Calculated properties

Ta₃Nb₁₃ (Amm2), Sc(Ta) (next to 6 Nb and 2 Ta), 1-in-6 replacement; r2SCAN; density of states within about 0.4 eV of the Fermi level: 1.352 states/eV per atom
CoAlSi (P2₁/m), V(Si)⁰, relative to the pure elements, supercell of 36 atoms; r2SCAN; formation energy: 2.31 eV
Ba₂Zn₄In₃Sn (P4̄m2), Au(Zn) (site 2 of 3), 1-in-16 replacement; PBEsol; density of states within about 0.4 eV of the Fermi level: 0.420 states/eV per atom
Co₄Ni₈Cu (C2/m), (100) surface, t_film = 3.9 Å; PBEsol; work function: 4.54 eV